GaAs0.9375P0.0625/AlP, (110) orientation, at the in-plane lattice constant of AlP; HSE06 + spin-orbit coupling; electron barrier from the first layer into the second: -0.382 eV; hole barrier from the first layer into the second: 1.33 eV; calculated first layer's gap: 1.30 eV; calculated second layer's gap: 2.25 eV
amorphous P2Zr2O9 on 4H-SiC; r2SCAN with hybrid band edges (remark: a learned potential made the glass; this method failed a lab check: barrier for electrons); electron barrier: 1.89 eV
Sc6CN2 (P-31m, trigonal); DFT-r2SCAN; largest atomic moment: 0.19 μB; magnetisation: 0.00 T; size of the spin polarisation at Fermi level: 0.00 %; lead of parallel spins over the best other order: -33 meV per magnetic atom
rhombohedral CdCl2 (0001) on top of cubic GaAs (111)A, fit 2; r2SCAN+rVV10; work of separation: 0.276 J/m²; shortest distance across: 3.11 Å; interface dipole: -0.0896 eV